Calculated properties

crystal & space group & system & method & remark & result \\
\hline
KLiSn4Cl10 & I422 & at 1.5 GPa & revTPSS & - & hole mass (harmonic mean over directions) 1.111 m_e \\
ZnIn$_{2}$GeO$_{6}$ & P4/mmm, no. 123 & - & LAK & - & density of states within about 0.2 eV of the Fermi level 0.127 states/eV per atom \\
SbB$_{4}$N$_{5}$ & I-4, no. 82 & - & MS-PBEl & - & electron effective mass 0.55 electron masses \\
PbFeBa$_{2}$S$_{6}$ & P4/mmm, No. 123 & - & mBEEF & doubtful: it includes the strain energy of another functional's geometry & formation energy -0.89 eV per atom \\